Computed values

Task: estimate the HSE06 hybrid DFT result for a substitutional Y atom in Si (charge 0, spin 1/2, about C1 symmetry, nucleus: Si with 4 Si at 2.34 to 2.36 Å, 5.27 Å from the atom with the most spin) (remark: sensitive to the k-mesh; the isotropic part lacks core polarization).
Answer: Si-29 contact hyperfine constant -25.0 MHz and anisotropic part b of the silicon-29 hyperfine interaction (where A∥ = a + 2b) -3.91 MHz